DFT results

r²SCAN+rVV10 predicts that the reaction Si-O + CH3OH → Si-OCH3 + H-O of one molecule with one Si-O bond in vitreous SiO<sub>2</sub> (at one 1.62 Å bond picked for a low product, with the attacked Si bonded to 4 O, and the leaving O to 2 Si at an angle of 143° to the bond, at the transition state) (remark: a learned potential made the glass) has a magnitude of the imaginary frequency with all other glass atoms fixed of 614 cm⁻¹, a Si–O distance (attacked atom to leaving atom) of 2.09 angstrom, an internuclear distance r between the attacked silicon and the oxygen of the attacking molecule of 1.76 angstrom, a separation between the incoming molecule's O and the transferred H of 1.13 angstrom and an O···H distance (leaving atom to transferred atom) of 1.30 angstrom.
r²SCAN+rVV10 gives the reaction Si-CH3 + H2 → Si-H + CH4 of one molecule with one Si-CH3 bond in amorphous carbon-doped silicon oxide (SiCOH) with a methyl/Si molar ratio of two thirds (represented by Si<sub>27</sub>C<sub>18</sub>O<sub>45</sub>H<sub>54</sub>) (transition structure for one typical scissile bond (originally 1.83 Å), attack at Si bearing 3 O and 1 C, leaving-group C attached to 3 H and 1 Si at 109°, 111° and 112° to the intact bond) (remark: the glass is a bond-switching model; other bonds change too) a magnitude of the imaginary frequency with all other glass atoms fixed of 1292 cm⁻¹, a Si–C distance (attacked atom to leaving atom) of 2.15 angstrom, a Si–H distance (attacked atom to the molecule's attacking atom) of 1.66 angstrom, a H–H separation between the attacking and transferring atoms of the molecule of 1.12 angstrom and a C···H distance (leaving atom to transferred atom) of 1.36 angstrom.
r²SCAN+rVV10 predicts that the reaction Si-C + CH3OH → Si-OCH3 + H-C of one molecule with one Si-C bond in hydrogenated amorphous silicon carbonitride (SiCN:H) with 39% H (modelled as Si36N22C28H54) (at one 1.89 Å bond picked for a low product, with the attacked Si bonded to 1 H, 1 N and 2 C, and the leaving C to 1 H and 3 Si at angles of 90°, 110° and 146° to the bond, at the transition state) (remark: the glass is a bond-switching model) has a magnitude of the imaginary frequency with all other glass atoms fixed of 682 cm⁻¹, a Si–C distance (attacked atom to leaving atom) of 2.14 angstrom, an internuclear distance r between the attacked silicon and the oxygen of the attacking molecule of 2.02 angstrom, a separation between the incoming molecule's O and the transferred H of 1.32 angstrom and a C···H distance (leaving atom to transferred atom) of 1.27 angstrom.
r²SCAN+rVV10 gives the reaction Si-C + HF → Si-F + H-C of one molecule with one Si-C bond in hydrogenated amorphous silicon carbide (SiC:H) with 42% H (modelled as Si40C44H60) (at one 1.92 Å bond picked as typical, with the attacked Si bonded to 4 C, and the leaving C to 2 H and 2 Si at angles of 103°, 109° and 120° to the bond, at the transition state) (remark: the glass is a bond-switching model; the highest of 2 saddles) a magnitude of the imaginary frequency with all other glass atoms fixed of 218 cm⁻¹, a Si–C distance (attacked atom to leaving atom) of 2.91 angstrom, an internuclear distance r between the attacked silicon and the fluorine of the attacking molecule of 2.34 angstrom, a separation between the incoming molecule's F and the transferred H of 2.20 angstrom and a C···H distance (leaving atom to transferred atom) of 1.08 angstrom.